Simulation summary

Formula & Symmetry & Case & Method & Remark & Result \\
\hline
c-boron monoarsenide & - & Cu-for-B substitution, net spin 1 μB at charge -1 and 0 μB at charge -2 & DD-r²SCAN & such values missed their lab check & vertical transition energy for radiative electron capture, initial charge state -1 0.76 eV; E$_{opt}$ (vertical), electron photoionization to the conduction band from charge -2 0.97 eV; photon energy of vertical emission on hole capture at charge -2, if radiative 0.91 eV; vertical photoionization energy for hole emission from charge state -1 1.12 eV \\
molybdenum & Im$\bar{3}$m, #229 & C-N interstitial pair, 108-site cell, pair separation 2.85 Å, 2 common host neighbours, C with 6 and N with 6 Mo neighbours & RPBE on rescaled r²SCAN geometries & not checked against measurements; the interaction reaches far, so further shells and periodic images may matter & binding energy (positive for attraction) 0.304 eV \\
Al7BN8 & Cm & Si on N's site, an ordered alloy, on the 2a site with 1 B + 3 Al neighbours at a mean 1.83 Å & DD-RSH-CAM & an unsure finite-size correction; a charge may not be stable; this method missed its lab check & transition level ε(+5/+4) measured from the VBM 2.58 eV; transition level ε(+5/+4) measured down from the CBM 3.31 eV \\
rhombohedral LAO & - & titanium incorporated on the aluminum sublattice (TiAl), spin magnetic moments of 0 and 1 μB in charge states +1 and 0, respectively & DD-r²SCAN & such values missed their lab check & Franck–Condon shift d$_{FC}$ in charge state +1, from the geometry of charge state 0 1.08 eV; Huang–Rhys factor S for relaxation in charge state +1 from the geometry of charge state 0 21; energy of the effective phonon mode at charge +1, 1D configuration coordinate for the +1/0 transition 44 meV; Franck–Condon shift d$_{FC}$ in charge state 0, from the geometry of charge state +1 1.08 eV; Huang–Rhys factor S for relaxation in charge state 0 from the geometry of charge state +1 21; energy of the effective phonon mode at charge 0, 1D configuration coordinate for the +1/0 transition 44 meV \\